Computed values

zinc-blende AlAs (F-43m), Sn migration by the interstitial mechanism, path: the lowest for long-range travel, charge +2 by DFT (PBEsol) (remark: a rival form or path lies close; not checked against measurements) → lowest principal value of the migration dipole tensor, P_saddle − ⟨P_ground⟩ with the ground state averaged over its orientations (positive when it dilates the lattice) -8.2 eV, middle principal value of the elastic dipole difference between the transition state and the orientational average of the ground state, positive for expansion -0.2 eV, largest eigenvalue of ΔP_ij = P_ij(saddle) − ⟨P_ij(ground state)⟩ averaged over orientations (positive for lattice expansion) 6.8 eV
α-quartz germania (P3_121), migration of the Zr interstitial, path: the lowest for long-range travel along one line, charge +4 by r2SCAN meta-GGA (remark: a rival form or path lies close; not checked against measurements) → lowest principal value of the migration dipole tensor, P_saddle − ⟨P_ground⟩ with the ground state averaged over its orientations (positive when it dilates the lattice) -4.6 eV, middle principal value of the elastic dipole difference between the transition state and the orientational average of the ground state, positive for expansion -1.4 eV, largest eigenvalue of ΔP_ij = P_ij(saddle) − ⟨P_ij(ground state)⟩ averaged over orientations (positive for lattice expansion) 6.6 eV
zinc-blende boron nitride, migration of the Ni interstitial, path: the lowest for long-range travel, charge 0 by DFT (PBEsol) (remark: not checked against measurements) → lowest principal value of the migration dipole tensor, P_saddle − ⟨P_ground⟩ with the ground state averaged over its orientations (positive when it dilates the lattice) -14.4 eV, middle principal value of the elastic dipole difference between the transition state and the orientational average of the ground state, positive for expansion -4.9 eV, largest eigenvalue of ΔP_ij = P_ij(saddle) − ⟨P_ij(ground state)⟩ averaged over orientations (positive for lattice expansion) 19.9 eV
tungsten, diffusion of the Ta_{W}-V_{W} complex, path: the lowest for long-range travel by RPBE (remark: the same calculation in PBEsol missed its lab check) → lowest principal value of the migration dipole tensor, P_saddle − ⟨P_ground⟩ with the ground state averaged over its orientations (positive when it dilates the lattice) -4.4 eV, middle principal value of the elastic dipole difference between the transition state and the orientational average of the ground state, positive for expansion 4.1 eV, largest eigenvalue of ΔP_ij = P_ij(saddle) − ⟨P_ij(ground state)⟩ averaged over orientations (positive for lattice expansion) 5.0 eV
wurtzite BeO (P63mc), In migration by the vacancy mechanism, path: the lowest for long-range travel within one plane, on Be's site, paired with a vacancy of Be, charge -1 by HSE06 hybrid DFT (remark: a rival form or path lies close; not checked against measurements) → lowest principal value of the migration dipole tensor, P_saddle − ⟨P_ground⟩ with the ground state averaged over its orientations (positive when it dilates the lattice) -2.4 eV, middle principal value of the elastic dipole difference between the transition state and the orientational average of the ground state, positive for expansion 2.4 eV, largest eigenvalue of ΔP_ij = P_ij(saddle) − ⟨P_ij(ground state)⟩ averaged over orientations (positive for lattice expansion) 12.6 eV
rutile SnO2 (P42/mnm), N migration by the interstitial mechanism, path: the lowest for long-range travel along one line, charge +1 by HSE06 hybrid DFT (remark: a change of spin could lower the barrier; a rival form or path lies close; the supercell may bias an open shell's anisotropy; not checked against measurements) → lowest principal value of the migration dipole tensor, P_saddle − ⟨P_ground⟩ with the ground state averaged over its orientations (positive when it dilates the lattice) -8.7 eV, middle principal value of the elastic dipole difference between the transition state and the orientational average of the ground state, positive for expansion -7.6 eV, largest eigenvalue of ΔP_ij = P_ij(saddle) − ⟨P_ij(ground state)⟩ averaged over orientations (positive for lattice expansion) 1.4 eV